titanium(III) nitride in Fm-3m, ordered V-for-Ti substitution (1 per 8 Ti sites), neutral Ti7VN8 cell of symmetry Fm-3m, in tension along [100], other stresses relaxed by r²SCAN => distance between the V-N neighbours that the load stretches most (at 12.5% tensile strain) 2.398 Å, distance between the V-N neighbours that the load stretches most (at 15% tensile strain) 2.456 Å, distance between the V-N neighbours that the load stretches most (at 17.5% tensile strain) 2.516 Å, distance between the V-N neighbours that the load stretches most (at 20% tensile strain) 2.578 Å